Crystal  System  Functional  Remark  Result
CH2CHOH adsorbed on Co(0001)  -  r2SCAN+rVV10//rev-vdW-DF2  the same calculation in rev-vdW-DF2 missed its lab check  adsorption energy (negative if bound) -1.26 eV; formation energy (against CH4(g), H2O(g) and H2(g)) 2.02 eV
amorphous SiO2 network averaging 1/6 OH group per Si atom (model stoichiometry Si36O75H6)  one Ne atom, at rest in the lowest-energy site of one cell, centered 3.03 Å from the nearest atom of the pristine glass, shortest contact Ne–O 3.04 Å  r2SCAN+rVV10  the glass is a bond-switching model  Bader charge of Ne -0.01 e; largest displacement of an atom of the glass 0.02 Å; strain energy of the glass 0.00 eV
amorphous InGaO_x (In/Ga = 1/1)  O atom (bonded to 2 In and 1 Ga at 1.88 to 2.16 Å), no defects, quench #2  r2SCAN with semicore states  such values missed their lab check; a learned potential made the glass  quadrupole coupling C_Q of ¹⁷O 4.02 MHz
Ca and Si co-doped wurtzite Al0.75Sc0.25N (4.17% and 4.17% of cation sites, respectively)  zero stress, one Al32Sc12Si2Ca2N48 special quasirandom structure (SQS), single-domain  r2SCAN+rVV10  this method missed its lab check  piezoelectric constant d33 14.5 pm/V; piezoelectric constant d31 -5.5 pm/V; piezoelectric constant d15 -3.1 pm/V; piezoelectric constant d33,f of a clamped film (along c) 8.87 pm/V
cyclic C(CC)CHCHCHCH adsorbed on the Mo(110) surface  -  RPBE//rev-vdW-DF2  the same calculation in rev-vdW-DF2 missed its lab check  formation energy (against CH4(g) and H2(g)) 8.17 eV
bare Cu(111) slab  MoCl5 adsorbed, 0.88 nm² supercell  transition-state theory on r2SCAN+rVV10  -  Arrhenius activation energy of molecular desorption (250 °C) 3.73 eV; log10 of the prefactor of molecular desorption in s⁻¹ (250 °C) 17.5; log10 of the rate constant of molecular desorption in s⁻¹ (150 °C) -27.0; log10 of the rate constant of molecular desorption in s⁻¹ (250 °C) -18.5; log10 of the rate constant of molecular desorption in s⁻¹ (350 °C) -12.7; log10 of the rate constant of molecular desorption in s⁻¹ (450 °C) -8.6
heavily antimony-doped 3C-SiC (F-43m, doping concentration 1.8×10²¹ cm⁻³, 3.7% Si-site substitution)  neutral dopants in a periodic supercell, undoped r2SCAN lattice parameters, without SOC  r²SCAN  not checked against measurements  Fermi level above the conduction band edge (undoped host with as many electrons in jellium) 0.712 eV
a-C:H with 36 at.% H (modeled as C96H54)  reaction C=C + HF → C(F)-CH of one molecule with one C=C bond, at one 1.34 Å bond picked as typical, with the attacked C bonded to 3 C, and the double bond's other C to 1 H and 2 C at angles of 118° and 118° to the bond  transition-state theory on r2SCAN+rVV10  not checked against measurements; the glass is a bond-switching model; no tunnelling or back reaction  log10 of the prefactor in s⁻¹ (including the zero-point term, 900 °C) 13.5
gas-phase reaction HfF4 + H2S → HfF3(SH) + HF  -  transition-state theory on ωB97M(2)//PBE0-D3(BJ)  not checked against measurements; the saddle lies below the separated products; the barrier from the reactants' complex may be much higher  log10 of the rate per molecule in s⁻¹ under 100 Pa of the co-reactant (200 °C) -2.8; log10 of the rate per molecule in s⁻¹ under 100 Pa of the co-reactant (300 °C) -1.7; log10 of the rate per molecule in s⁻¹ under 100 Pa of the co-reactant (400 °C) -1.0
Si at the Σ3 symmetric tilt boundary with (111) boundary plane and [1-10] tilt axis in fcc Ir  solute concentration at the boundary of 1 atom/0.77 nm²  r²SCAN  only its sign was checked against measurements  Rice-Wang change in the work of separation per solute atom (negative if embrittling) (solute at its most stable site on either fracture surface) -0.80 eV; change in the work of separation per area (solute at its most stable site on either fracture surface) -0.17 J/m²
pair of neutral Be and Pd atoms in vacuum  lowest electronic state found, classical scattering, repulsive part of the potential, vs. center-of-mass energy  scalar-relativistic r2SCAN  not checked against measurements  momentum-transfer cross section (at 100 eV) 2.19 Å²; momentum-transfer cross section (at 300 eV) 1.22 Å²; momentum-transfer cross section (at 1000 eV) 0.544 Å²; momentum-transfer cross section (at 3000 eV) 0.230 Å²
low-k organosilicate glass (SiCOH) with a 1:3 CH3:Si ratio (Si30C10O55H30 supercell)  reaction Si-CH3 + HF → Si-F + CH4 of one molecule with one Si-CH3 bond, at a typical Si–C linkage of 1.83 Å, target Si bonded to 3 O and 1 C, leaving C to 3 H and 1 Si, with Si–C–X angles of 110°, 111° and 112°  rev-vdW-DF2 on r2SCAN+rVV10 geometries  barely checked against measurements; the glass is a bond-switching model; probably about 0.2 eV too low, to judge by coupled cluster on molecules  transition-state energy (relative to the free gas and the empty glass) 1.43 eV; activation barrier (from the molecule's lowest state beside the bond) 1.85 eV
Au (gold)  Sb_Au  GGA-PBEsol  this method missed its lab check  change in formation energy at a hydrostatic volume change of -1.5% 118 meV; change in formation energy at a hydrostatic volume change of +1.5% -115 meV; change in formation energy at -2% biaxial strain in the (111) plane 56 meV; change in formation energy at +2% biaxial strain in the (111) plane -129 meV; change in formation energy at -1% strain under uniaxial stress along [100] 3 meV; change in formation energy at +1% strain under uniaxial stress along [100] -9 meV
F2 on am-Al2O3 with a surface OH concentration of 7.2×10¹⁴ cm⁻²  molecular adsorption, coverage 0.90 nm⁻²  r2SCAN+rVV10  one small patch, and a learned potential made the glass; the surface is metastable, as it has a lower form; at best metastable, as a reacted form is lower in r2SCAN+rVV10  net Bader charge on the adsorbate -0.42 e; vacuum level shift on adsorption 0.70 eV
lone W adatom on 1.5% biaxially compressed Ru(0001)  -  transition-state theory on PBEsol with r2SCAN+rVV10's prefactor  not checked against measurements  rate per path of hopping in the easiest direction (25 °C) 40 s⁻¹; rate per path of hopping in the easiest direction (100 °C) 5900 s⁻¹; rate per path of hopping in the easiest direction (250 °C) 1.7e+06 s⁻¹; rate per path of hopping in the easiest direction (400 °C) 4.1e+07 s⁻¹
methylated a-SiO2 slab modeling SiOCH, bearing 2.8 Si-CH3 groups and 1.4 OH groups per nm²  reaction O-H* + Hf(MeCp)2Me2 → O-Hf(MeCp)Me2* + MeCpH (Hf(MeCp)2Me2 = dimethylbis(methylcyclopentadienyl)hafnium), 1.45 nm² supercell  r2SCAN+rVV10  not checked against measurements; one patch of a glass that a learned potential made; the slab may have a lower form  reaction energy (from the separated reactants to the adsorbed products) -0.92 eV; reaction energy (from the separated reactants to the separated products) -0.43 eV; desorption energy of the gaseous product 0.49 eV